{"compound": "amorphous mixed oxide of indium, gallium and zinc in the atomic proportions 5:1:6", "system": "O atom (bonded to 1 In and 3 Zn; 2.95 Å from the defect) at interstitial H (charge -1; as H on metal; nearest metals Zn at 1.7 Å, Zn at 1.8 Å, Zn at 2.9 Å, Zn at 2.9 Å and In at 3.1 Å)", "method": "r2SCAN meta-GGA", "remark": "such values missed their lab check; a learned potential made the glass; usually not the lowest form at this charge", "quadrupole coupling C_Q of ¹⁷O [MHz]": 1.27, "field-gradient asymmetry η": 0.84}
{"compound": "amorphous mixed oxide of indium, gallium and zinc in the atomic proportions 2:1:3", "system": "O atom (of a hydroxyl; neighbours Zn at 1.94 Å (which has 4 O), Zn at 2.08 Å (4 O), Zn at 2.26 Å (5 O); H at 0.996 Å; 1.0 Å from the defect) at interstitial H (charge -1; as a hydroxyl; nearest metals Zn at 2.3 Å, Zn at 2.3 Å, Zn at 2.5 Å, Zn at 2.6 Å and Zn at 2.8 Å)", "method": "r2SCAN meta-GGA", "remark": "such values missed their lab check; a learned potential made the glass; metals trap two of the electrons, and in HSE06 such forms are almost never as stable as charge +1; includes a lasting rearrangement of the glass; the sign means little, as η is near 1", "quadrupole coupling C_Q of ¹⁷O [MHz]": 3.99, "field-gradient asymmetry η": 0.96}
{"compound": "amorphous In-Ga oxide (In:Ga = 3:1)", "system": "O atom (bonded to 1 In and 2 Ga; 2.80 Å from the defect) at an O vacancy holding one H (charge +1; as H on metal; the missing O was bonded to 3 In and 1 Ga; nearest metals Ga at 1.8 Å, In at 2.2 Å, In at 2.3 Å, In at 2.8 Å and Ga at 3.4 Å)", "method": "HSE06 on r²SCAN geometries", "remark": "such values missed their lab check; a learned potential made the glass", "quadrupole coupling C_Q of ¹⁷O [MHz]": 5.62}
{"compound": "amorphous mixed oxide of indium, gallium and zinc in the atomic proportions 1:4:1", "system": "O atom (bonded to 3 Ga; 3.34 Å from the defect) at interstitial H (charge +1; as a hydroxyl; nearest metals Ga at 2.3 Å, Ga at 2.4 Å, Ga at 2.7 Å, Ga at 3.0 Å and Ga at 3.0 Å)", "method": "r2SCAN meta-GGA", "remark": "such values missed their lab check; a learned potential made the glass", "quadrupole coupling C_Q of ¹⁷O [MHz]": 5.00, "field-gradient asymmetry η": 0.19}
{"compound": "amorphous mixed oxide of indium, gallium and zinc in the atomic proportions 3:2:1", "system": "O atom (bonded to 1 In and 2 Ga; 2.39 Å from the defect) at an O vacancy (charge +2; the missing O was bonded to 1 In and 2 Ga; nearest metals Ga at 1.7 Å, In at 2.3 Å, Ga at 2.9 Å, Ga at 3.0 Å and In at 3.5 Å)", "method": "r2SCAN meta-GGA", "remark": "such values missed their lab check; a learned potential made the glass", "quadrupole coupling C_Q of ¹⁷O [MHz]": 4.95, "field-gradient asymmetry η": 0.53}
{"compound": "amorphous In-Ga mixed oxide with a molar In-to-Ga ratio of 1:5", "system": "O atom (bonded to 3 Ga; to 2 Ga without the defect; 3.92 Å from the defect) at interstitial H (charge -1; as a hydroxyl; nearest metals Ga at 2.2 Å, Ga at 2.3 Å, Ga at 2.3 Å, Ga at 2.6 Å and Ga at 2.7 Å)", "method": "HSE06 on r²SCAN geometries", "remark": "such values missed their lab check; a learned potential made the glass; metals trap two of the electrons, and in HSE06 such forms are almost never as stable as charge +1; includes a lasting rearrangement of the glass", "quadrupole coupling C_Q of ¹⁷O [MHz]": 5.85}
{"compound": "amorphous In-Zn mixed oxide with a molar In-to-Zn ratio of 1:2", "system": "O atom (bonded to 1 In and 3 Zn; 3.32 Å from the defect) at interstitial H (charge +1; as a hydroxyl; nearest metals Zn at 2.3 Å, In at 2.5 Å, In at 2.6 Å, In at 2.8 Å and In at 2.9 Å)", "method": "LAK on r²SCAN geometries", "remark": "such values missed their lab check; a learned potential made the glass", "quadrupole coupling C_Q of ¹⁷O [MHz]": -2.01}
{"compound": "amorphous mixed oxide of indium, gallium and zinc in the atomic proportions 1:2:1", "system": "O atom (bonded to 1 In, 2 Ga and 1 Zn; 2.54 Å from the defect) at interstitial H (charge +1; as a hydroxyl; nearest metals Zn at 2.3 Å, In at 2.4 Å, Ga at 2.6 Å, In at 2.6 Å and Ga at 2.8 Å)", "method": "LAK on r²SCAN geometries", "remark": "such values missed their lab check; a learned potential made the glass", "quadrupole coupling C_Q of ¹⁷O [MHz]": 1.96}
{"compound": "amorphous mixed oxide of indium, gallium and zinc in the atomic proportions 1:1:2", "system": "O atom (bonded to 2 Ga and 1 Zn; 1.65 Å from the defect) at interstitial H (charge -1; as a hydroxyl; nearest metals Ga at 2.3 Å, Zn at 2.5 Å, Ga at 2.5 Å, Ga at 2.8 Å and Zn at 3.0 Å)", "method": "r2SCAN meta-GGA", "remark": "such values missed their lab check; a learned potential made the glass; metals trap two of the electrons, and in HSE06 such forms are almost never as stable as charge +1; includes a lasting rearrangement of the glass", "quadrupole coupling C_Q of ¹⁷O [MHz]": 4.12, "field-gradient asymmetry η": 0.68}
{"compound": "amorphous Ga-Zn oxide (Ga:Zn = 1:1)", "system": "O atom (bonded to 1 Ga and 2 Zn; 3.11 Å from the defect) at an O vacancy holding one H (charge -1; as H on metal; the missing O was bonded to 2 Ga and 1 Zn; nearest metals Ga at 1.8 Å, Ga at 1.8 Å, Zn at 2.4 Å, Zn at 3.0 Å and Zn at 3.3 Å)", "method": "HSE06 on r²SCAN geometries", "remark": "such values missed their lab check; a learned potential made the glass; metals trap two of the electrons", "quadrupole coupling C_Q of ¹⁷O [MHz]": 3.95}
{"compound": "amorphous Ga-Zn mixed oxide with a molar Ga-to-Zn ratio of 5:1", "system": "O atom (bonded to 2 Ga and 1 Zn at 1.82 to 2.06 Å), pristine, quenched model 3", "method": "LAK on r²SCAN geometries", "remark": "such values missed their lab check; a learned potential made the glass", "quadrupole coupling C_Q of ¹⁷O [MHz]": 5.14}
{"compound": "amorphous mixed oxide of indium, gallium and zinc in the atomic proportions 1:3:6", "system": "O atom (bonded to 1 Ga and 3 Zn at 1.94 to 2.10 Å), pristine, quenched model 6", "method": "r²SCAN with semicore states", "remark": "such values missed their lab check; a learned potential made the glass", "quadrupole coupling C_Q of ¹⁷O [MHz]": 5.76}